Calculated properties

DFT-r2SCAN predicts that Cr₂Nb₂C₃ (#123) has a volumetric mass density of 6.69 g/cm^3, an E_compound − E_competing phases of 173 meV per atom, an E_coh per atom of 6.30 eV/atom and a Fermi-level density of states of 0.25 per eV per atom. DFT-r2SCAN gives ZnCaF₄ (#88) a volumetric mass density of 3.97 g/cm^3, an E_compound − E_competing phases of 13 meV per atom and an E_coh per atom of 4.58 eV/atom. DFT-r2SCAN predicts that KSb2Se4 (P-1) has a volumetric mass density of 4.58 g/cm^3, an E_compound − E_competing phases of 1 meV per atom and an E_coh per atom of 2.87 eV/atom. In experiments on NaSCN (Pnma), the density is 1.7 g/cm³. r2SCAN+rVV10 predicts that sodium rhodanide (#62) has a volumetric mass density of 1.86 g/cm^3, an E_compound − E_competing phases of 66 meV per atom and an E_coh per atom of 4.63 eV/atom. DFT-PBEsol gives AlFe₃Mn₂ (#10) a volumetric mass density of 7.97 g/cm^3 and an E_compound − E_competing phases of 87 meV per atom. DFT-PBEsol predicts that ZnTi₂N (#194) has a volumetric mass density of 5.70 g/cm^3, an E_compound − E_competing phases of 42 meV per atom and a Fermi-level density of states of 0.52 per eV per atom. DFT-r2SCAN predicts that nickel(II) niobate (#136) has a volumetric mass density of 5.58 g/cm^3, an E_compound − E_competing phases of 29 meV per atom and an E_coh per atom of 6.36 eV/atom. DFT-r2SCAN gives Mn3As (Cmcm) a volumetric mass density of 6.51 g/cm^3, an E_compound − E_competing phases of -2 meV per atom, an E_coh per atom of 3.41 eV/atom and a Fermi-level density of states of 0.57 per eV per atom. DFT-r2SCAN predicts that Y₂GeTe (#166) has a volumetric mass density of 5.65 g/cm^3, an E_compound − E_competing phases of -34 meV per atom, an E_coh per atom of 5.02 eV/atom and a Fermi-level density of states of 0.10 per eV per atom. r2SCAN+rVV10 predicts that NaMnO4 (P21/c) has a volumetric mass density of 2.93 g/cm^3, an E_compound − E_competing phases of 71 meV per atom and an E_coh per atom of 4.18 eV/atom. DFT-r2SCAN gives quadruple perovskite Mn₄Cu₃BiO₁₂ a volumetric mass density of 6.99 g/cm^3, an E_compound − E_competing phases of 18 meV per atom, an E_coh per atom of 4.61 eV/atom and a Fermi-level density of states of 0.20 per eV per atom. DFT-r2SCAN predicts that Zr₃Y₄O₁₂ (#1) (spin-restricted) has a volumetric mass density of 5.48 g/cm^3 and an E_coh per atom of 7.40 eV/atom. DFT-r2SCAN gives TaTm₅N₆ (#12) a volumetric mass density of 11.94 g/cm^3, an E_compound − E_competing phases of 19 meV per atom and a Fermi-level density of states of 0.19 per eV per atom. r2SCAN+U gives SnNiF₆ (#148) a volumetric mass density of 4.68 g/cm^3. DFT-r2SCAN predicts that PbY2F8 (C2/m) has a volumetric mass density of 6.04 g/cm^3, an E_compound − E_competing phases of 25 meV per atom and an E_coh per atom of 5.59 eV/atom. r2SCAN+U predicts that WFeLaCaO₆ (#1) has a volumetric mass density of 6.84 g/cm^3 and an E_compound − E_competing phases of 51 meV per atom. DFT-r2SCAN gives Ir₃SrGe₂ (#191) a volumetric mass density of 12.63 g/cm^3, an E_compound − E_competing phases of 45 meV per atom, an E_coh per atom of 5.71 eV/atom and a Fermi-level density of states of 0.39 per eV per atom. r2SCAN+rVV10 gives ordered MgSn₀.₅Si₀.₅As₂ (#82) a volumetric mass density of 4.08 g/cm^3, an E_compound − E_competing phases of 3 meV per atom and an E_coh per atom of 3.42 eV/atom. r2SCAN+U predicts that NiRb₂O₂ (#139) has a volumetric mass density of 3.85 g/cm^3 and an E_compound − E_competing phases of -57 meV per atom. DFT-r2SCAN predicts that Mg₆SiO₈ (#225) has a volumetric mass density of 3.50 g/cm^3, an E_compound − E_competing phases of 45 meV per atom and an E_coh per atom of 5.49 eV/atom. Measurements on ScTe (P63/mmc) find a density of 5.65 g/cm³ (hexagonal, 298 K). DFT-r2SCAN predicts that NiAs-type scandium monotelluride (#194) has a volumetric mass density of 5.58 g/cm^3, an E_compound − E_competing phases of -12 meV per atom, an E_coh per atom of 4.49 eV/atom and a Fermi-level density of states of 0.69 per eV per atom. Experiment gives RuAl (Pm-3m) a density of 7.95 g/cm³ (B2). DFT-r2SCAN predicts that B2 ruthenium monoaluminide (#221) has a volumetric mass density of 8.02 g/cm^3, an E_compound − E_competing phases of -74 meV per atom, an E_coh per atom of 5.66 eV/atom and a Fermi-level density of states of 0.77 per eV per atom. DFT-r2SCAN gives ordered CaZr₀.₅Ti₀.₅GeO₅ (#2) a volumetric mass density of 4.31 g/cm^3, an E_compound − E_competing phases of 5 meV per atom and an E_coh per atom of 6.09 eV/atom. DFT-r2SCAN predicts that half-Heusler PtMgSb has a volumetric mass density of 9.09 g/cm^3, an E_compound − E_competing phases of -101 meV per atom, an E_coh per atom of 4.10 eV/atom and a Fermi-level density of states of 0.40 per eV per atom.